CsRb2ScF6 (Fm-3m) / LDA (remark: doubtful: the cell and its end members may not have kept one structure) / energy of mixing ΔE_mix (reference states: Cs3ScF6 and Rb3ScF6, both in space group Fm-3m): 60.09 meV/atom